DFT results

KTl2AgH4 (space group Imm2) was studied in EV93, where its onset of the high-absorption region (α ≥ 10/μm) equals 2.471 eV, its reflectivity at 589 nm equals 26.93 %, its refractive index at 589 nm equals 3.143, its imaginary part of the refractive index at 589 nm equals 0.206, its refractive index at 193 nm equals 1.272 and its imaginary part of the refractive index at 193 nm equals 1.225.

Within mBEEF, Ge substituting for N (site 2 of 2) in Mg3N2 (space group Ia-3) (1 in 16) is found to have a total spin moment per cell of 0.998 μ_B and a largest atomic spin magnetic moment of 0.305 μ_B.

A neutral Ti-on-Au antisite defect (TiAu) in TiAu2Sn (space group P4/mmm) (32-site supercell) was studied in DFT-r2SCAN, where its density of electronic states g(E) within roughly 0.4 eV on either side of the Fermi level equals 0.679 states/eV per atom.

In2Te (space group P-3m1) was studied in mBEEF, where its calculated E_gap equals 0.0 eV.

H replacing O (HO) in nickel aluminate (space group I41/amd) (1 in every 16 substituted) was studied in DFT-r2SCAN, where its density of electronic states g(E) within roughly 0.4 eV on either side of the Fermi level equals 0.087 states/eV per atom, its near-E_F spin polarization equals -100 %, its total spin moment per cell equals 7 μ_B and its largest atomic spin magnetic moment equals 1.670 μ_B.

V2CoNiSi2 (space group R-3m) was studied in DFT-r2SCAN, where its E_f equals -0.1 eV atom⁻¹.

Al replacing Zn (AlZn) (site 1 of 3) in MgZn6O7 (space group I-4m2) (with 16.7% aluminum) was studied in WC, where its calculated largest energy gap near the Fermi level equals 0.202 eV and its calculated gap between the highest occupied and lowest unoccupied levels equals 0.000 eV.

Within DFT-HSE06, Bi replacing Ge (BiGe) in SrMgGe (space group Pnma) (1 in every 8 substituted) is found to have a calculated largest energy gap near the Fermi level of 0.433 eV and a calculated gap between the highest occupied and lowest unoccupied levels of 0.000 eV.